First-principles data

r2SCAN predicts that TaAg (Pm-3m) has a 589 nm reflectivity of 54.00 %, an extinction coefficient at 589 nm of 3.106 and an optical constant n at 193 nm of 2.336.